{"compound": "YGaS3", "space_group": "R3c", "system": "at 0.5 GPa", "method": "PBEsol", "me* [m_e]": 0.49}
{"compound": "MgSnSi2O7", "space_group": "C2", "system": "+1.12% shear strain between [001] and [010]", "method": "PBE", "me* [m_e]": 0.45}
{"compound": "monoclinic HfO2", "space_group": "P21/c", "system": "-1.5% biaxial strain in the (100) plane", "method": "optB86b-vdW", "me* [m_e]": 1.57}
{"compound": "SrAgSF", "space_group": "P4/nmm", "method": "LAK", "me* [m_e]": 0.41}
{"compound": "double perovskite LiSr2ReO6", "space_group": "Fm-3m", "system": "+1% uniaxial strain along [111]", "method": "r2SCAN+SOC", "me* [m_e]": 1.03}
{"compound": "ordered InSe0.75S0.25", "system": "two-dimensional structure, +0.8% biaxial strain in its plane", "method": "SCAN", "me* [m_e]": 0.21}
{"compound": "KAgBr2", "space_group": "P-3m1", "system": "on the lattice of KAgCl2", "method": "r2SCAN", "me* [m_e]": 0.30}
{"compound": "Pb2ScTaO6", "space_group": "Amm2", "method": "LDA", "me* [m_e]": 0.36}
{"compound": "YGaAlN3", "space_group": "Cm", "method": "PBEsol", "me* [m_e]": 0.62}
{"compound": "PbMg4SeTe4", "space_group": "R3m", "method": "r2SCAN", "me* [m_e]": 0.74}
{"compound": "YTaO4", "space_group": "I41md", "method": "PBE", "me* [m_e]": 1.03}
{"compound": "Au2BiSbS4", "space_group": "Cc", "method": "PBE", "remark": "doubtful", "me* [m_e]": 0.85}
{"compound": "HfZrN2Br2", "system": "two-dimensional structure, +1.5% uniaxial strain in its plane, at right angles to a shortest lattice vector", "method": "PBE", "me* [m_e]": 0.60}
{"compound": "Ba2PbTiO6", "space_group": "Fm-3m", "method": "PBEsol", "me* [m_e]": 0.37}
{"compound": "SrAl2ZrO6", "space_group": "I-42m", "method": "PBE", "me* [m_e]": 1.20}
{"compound": "ordered Hg0.2Zn0.8S", "space_group": "R3m", "system": "+1.2% shear strain between [0001] and [11-20]", "method": "PBEsol", "me* [m_e]": 0.13}
{"compound": "ordered In0.2Al0.8P", "space_group": "R3m", "system": "+0.5% uniaxial strain along [0001]", "method": "PBE", "me* [m_e]": 0.34}
{"compound": "corundum-type diindium trioxide", "system": "-2.4% biaxial strain in the (0001) plane", "method": "GLLB-SC", "me* [m_e]": 0.24, "observed": "unstrained In2O3 (Ia-3): electron mass 0.3 m_e (crystalline)"}
{"compound": "ordered WS1.5Te0.5", "space_group": "P3m1", "system": "-2.4% uniaxial strain along [1-100]", "method": "PBE+D3(BJ)", "remark": "doubtful", "me* [m_e]": 0.51}
{"compound": "MoSeTe", "system": "sheet", "method": "r2SCAN+rVV10", "remark": "doubtful", "me* [m_e]": 0.63}
{"compound": "SnGe5O3Se3", "system": "two-dimensional structure", "method": "PBE", "me* [m_e]": 1.41}
{"compound": "Ag2SnWO6", "space_group": "R-3", "method": "LAK", "remark": "doubtful", "me* [m_e]": 0.84}
{"compound": "cubic La2O3", "space_group": "Ia-3", "method": "PBE", "me* [m_e]": 0.67}
{"compound": "alpha-sodium azide", "system": "at 4.5 GPa", "method": "PBEsol+D3(BJ)", "remark": "doubtful", "me* [m_e]": 1.09}